ordered Al$_{0.25}$Ga$_{0.75}$As$_{0.25}$P$_{0.75}$ (space group R3m, rhombohedral) was studied in PET-MAD-S 1.6 (machine-learned potential), where its energy of mixing ΔE$_{mix}$ (reference states: AlGa$_{3}$P$_{4}$ and AlGa$_{3}$As$_{4}$, both in space group P$\bar{4}$3m) equals 6.934 meV/atom.